DFT results

1. Al3YN4 [Cm], substitutional palladium on the aluminum site (Pd_Al), ordered compound, not a random alloy, Wyckoff site 2a, 4 × N at d_avg = 1.95 Å, Δμ_i = 0 for every element i (relative to the pure element): HSE06 (remark: a hybrid suits this metal reservoir poorly; not checked against measurements) defect formation energy E^f for a mid-gap Fermi level 5.75 eV, lowest-formation-energy charge state at midgap -1 e, E_form at the VBM (q = +3) 3.49 eV, E_form at the VBM (q = +2) 4.07 eV, E_form at the VBM (q = 0) 5.90 eV, E_form at the VBM (q = -1) 7.61 eV
2. tetragonal PbTiO3 [P4mm], Mn on Ti's site, with the pure elements as reservoirs: HSE06 (remark: a hybrid suits this metal reservoir poorly; not checked against measurements) defect formation energy E^f for a mid-gap Fermi level 4.21 eV, lowest-formation-energy charge state at midgap -2 e, E_form at the VBM (q = 0) 4.88 eV, E_form at the VBM (q = -1) 5.84 eV, E_form at the VBM (q = -2) 7.33 eV, E_form at the VBM (q = -3) 10.24 eV
3. ordered In0.5Al0.5P [P-4m2], substitutional selenium on the phosphorus site (Se_P), chemical potentials referenced to the elemental phases: HSE06 (remark: not checked against measurements) defect formation energy E^f for a mid-gap Fermi level -0.29 eV, lowest-formation-energy charge state at midgap 1 e, E_form at the VBM (q = +1) -1.43 eV
4. wurtzite indium nitride [P6_3mc], substitutional niobium on the indium site (Nb_In), chemical potentials referenced to the elemental phases: rev-vdW-DF2 with HSE06 band edges (remark: an unsure finite-size correction; not checked against measurements) defect formation energy E^f for a mid-gap Fermi level -4.40 eV, lowest-formation-energy charge state at midgap 2 e
5. ordered Sc0.125Al0.875N [Cm], substitutional calcium on the scandium site (Ca_Sc), atomically ordered alloy, each species in equilibrium with its pure elemental phase: r2SCAN with HSE06 band edges (remark: not checked against measurements) defect formation energy E^f for a mid-gap Fermi level 3.38 eV, lowest-formation-energy charge state at midgap -1 e
6. trigonal yttrium oxyfluoride, substitutional niobium on the yttrium site (Nb_Y), chemical potentials referenced to the elemental phases: r2SCAN with HSE06 band edges (remark: not checked against measurements) defect formation energy E^f for a mid-gap Fermi level 3.60 eV, lowest-formation-energy charge state at midgap 2 e
7. orthorhombic antimony selenide [Pnma], substitutional potassium on the antimony site (K_Sb), Wyckoff position 4c, 6-fold coordinated by Se, mean distance 2.95 Å, elemental reservoirs: rev-vdW-DF2 with HSE06 band edges (remark: not checked against measurements) defect formation energy E^f for a mid-gap Fermi level -1.25 eV, lowest-formation-energy charge state at midgap -2 e
8. rhombohedral bismuth selenide [R-3m], substitutional antimony on the bismuth site (Sb_Bi), chemical potentials referenced to the elemental phases: HSE06 (remark: not checked against measurements) defect formation energy E^f for a mid-gap Fermi level 0.34 eV, lowest-formation-energy charge state at midgap 0.00 e, E_form at the VBM (q = 0) 0.34 eV
9. ordered In0.25Al0.75P [P-43m], tantalum interstitial defect (Ta_i), atomically ordered alloy, each species in equilibrium with its pure elemental phase: r2SCAN with HSE06 band edges (remark: a lower state may be missing; not checked against measurements) defect formation energy E^f for a mid-gap Fermi level 3.58 eV, lowest-formation-energy charge state at midgap 2 e
10. BiSbTe3 [P2/m], substitutional aluminum on the antimony site (Al_Sb), atomically ordered alloy, each species in equilibrium with its pure elemental phase: rev-vdW-DF2 with HSE06 band edges (remark: an unsure finite-size correction; not checked against measurements) defect formation energy E^f for a mid-gap Fermi level -0.45 eV, lowest-formation-energy charge state at midgap 0.00 e
11. tantalum(V) nitride [Cmcm], substitutional rhenium on the tantalum site (Re_Ta), site 8f (6 N, ⟨d⟩ = 2.09 Å), Δμ(Re) = 0 eV, Δμ(Ta) = -1.68 eV: r2SCAN with HSE06 band edges (remark: not checked against measurements) defect formation energy E^f for a mid-gap Fermi level 1.94 eV
12. ordered Mg0.75Cd0.25Te [P-43m], substitutional chromium on the cadmium site (Cr_Cd), atomically ordered alloy, each species in equilibrium with its pure elemental phase: HSE06 (remark: a hybrid suits this metal reservoir poorly; not checked against measurements) defect formation energy E^f for a mid-gap Fermi level 0.70 eV, lowest-formation-energy charge state at midgap 0.00 e, E_form at the VBM (q = +1) 0.42 eV, E_form at the VBM (q = 0) 0.70 eV, E_form at the VBM (q = -1) 2.57 eV
13. ordered AlSb0.75As0.25 [P-43m], substitutional bromine on the antimony site (Br_Sb), atomically ordered alloy, each species in equilibrium with its pure elemental phase: rev-vdW-DF2 with HSE06 band edges (remark: not checked against measurements) defect formation energy E^f for a mid-gap Fermi level 0.69 eV, lowest-formation-energy charge state at midgap 2 e
14. ferroelectric lithium tantalate [R3c], substitutional gold on the tantalum site (Au_Ta), chemical potentials referenced to the elemental phases: r2SCAN with HSE06 band edges (remark: not checked against measurements) defect formation energy E^f for a mid-gap Fermi level 12.30 eV, lowest-formation-energy charge state at midgap 0.00 e
15. ordered Mg0.125Zn0.875Se [F-43m], substitutional cadmium on the magnesium site (Cd_Mg), atomically ordered alloy, each species in equilibrium with its pure elemental phase: HSE06 (remark: not checked against measurements) defect formation energy E^f for a mid-gap Fermi level 1.40 eV, lowest-formation-energy charge state at midgap 0.00 e, E_form at the VBM (q = 0) 1.40 eV
16. Ge4Se3S [P-1], Pd on Ge's site, an ordered alloy, on the 2i site with 1 S + 2 Se neighbours at a mean 2.53 Å, with the pure elements as reservoirs: r2SCAN+rVV10 with HSE06 band edges (remark: not checked against measurements) defect formation energy E^f for a mid-gap Fermi level 0.48 eV, lowest-formation-energy charge state at midgap -2 e